DFT results

Crystal & Symmetry & Functional & Result \\
\hline
orthorhombic BaSrH$_2$Se & Cmcm & r2SCAN & hole effective mass along the c axis 0.34 m_e; hole effective mass along a 0.92 m_e; hole mass along the b-axis 13 m_e \\
tetragonal Hf$_2$TiRh & P4/mmm & r2SCAN & N(E$_F$) including spin-orbit coupling 0.44 per eV per atom; atomization energy per atom with SOC 5.97 eV atom⁻¹ \\
tetragonal ordered Ba$_{0.5}$Ca$_{0.5}$RuGe & P4mm & r2SCAN & Ba-5d N(E$_F$) per eV per Ba atom 0.56; Ca-3d N(E$_F$) per eV per Ca atom 0.18; Ru-4d N(E$_F$) per eV per Ru atom 0.49; Ge-4s N(E$_F$) per eV per Ge atom 0.019; Ge-4p N(E$_F$) per eV per Ge atom 0.24 \\
Ti2AgN & Pmmn & r2SCAN & ΔH$_f$ -1.06 eV atom⁻¹ \\
spinel AgIn$_5$S$_8$ & - & r2SCAN+SOC & valence-band spin splitting Δ$_v$ 11 meV; conduction band spin-splitting energy 0.00 meV \\
Ca5Sb3F & I4/mcm & r2SCAN+rVV10 shifted to the HSE06 gap & static refractive index n(0) 3.12; high-frequency dielectric constant 9.72; refractive index n (λ = 589 nm) 3.73; static electronic birefringence 0.216; 589 nm birefringence 0.253; energy at which direct absorption first reaches 1 per micrometre 1.10 eV \\
cubic PdCuAuIn & F$\bar{4}$3m & r2SCAN & unscreened plasma frequency 8.40 eV; root mean square (RMS) electron velocity on the Fermi surface 11.8 ×10⁵ m/s; bulk resistivity × electron mean free path 8.20 ×10⁻¹⁶ Ω m² \\
K₂RbBN₂ & I4/mmm, No. 139 & r2SCAN & effective mass of electrons 0.43 m_e \\
tetragonal BaNiSn$_2$Ge & I4mm & r2SCAN & unscreened free-electron (Drude) plasma energy 3.91 eV; minimum unscreened plasma energy over polarizations 3.49 eV; ħω of the lowest plasmon 12.25 eV; plasmonic quality factor −ε$_1$/ε$_2$ at 633 nm 0.09; solar absorptance at zero transmittance 41 %; T$_{vis}$ of a 10 nm film 21 % \\
monoclinic Na$_2$Mg$_2$WO$_6$ & C2/m & r2SCAN & NN W–O separation 1.93 angstrom; NN Mg–O separation 2.07 angstrom; NN Na–O separation 2.39 angstrom \\
tetragonal Cs$_4$BiSbCl$_{12}$ & I4$_1$/amd & r2SCAN+rVV10 & NN Sb–Cl separation 2.40 angstrom; NN Bi–Cl separation 2.70 angstrom; NN Cs–Cl separation 3.51 angstrom \\
orthorhombic Sc$_3$SbO$_7$ & C222$_1$ & HSE06 & theoretical direct band gap 5.38 eV; theoretical band gap in the presence of spin-orbit coupling 5.22 eV; theoretical direct band gap with SOC 5.38 eV \\
hexagonal TaMoGaC & P$\bar{6}$m2 & r2SCAN & Ta 5d electron count per atom (filled states) 3.9; occupied Ta 5d band center relative to the Fermi level -3.83 eV; Mo 4d electron count per atom (filled states) 5.1; occupied Mo 4d band center relative to the Fermi level -3.56 eV; Ga 4s electron count per atom (filled states) 1.1; occupied Ga 4s band center relative to the Fermi level -6.91 eV \\
triclinic silver(II) trifluoromethanesulfonate (AgC$_2$S$_2$O$_6$F$_6$) & P$\bar{1}$ & r2SCAN+rVV10 & O 2p electron count per atom (filled states) 4.8; occupied O 2p band center relative to the valence band maximum -3.40 eV; F 2p electron count per atom (filled states) 5.1; occupied F 2p band center relative to the valence band maximum -5.45 eV \\
tetragonal Ag$_2$CoCl$_4$ & I$\bar{4}$2m & r2SCAN+U+rVV10 & m$_e$* (∥ ab) 15 m_e \\
trigonal Rb$_3$Ag$_2$CrF$_9$ & P$\bar{3}$m1 & r2SCAN+U & Rb 4p electron count per atom (filled states) 6.0; occupied Rb 4p band center relative to the Fermi level -9.68 eV; Ag 4d electron count per atom (filled states) 9.6; occupied Ag 4d band center relative to the Fermi level -2.35 eV; Cr 3d electron count per atom (filled states) 3.9; occupied Cr 3d band center relative to the Fermi level -2.81 eV \\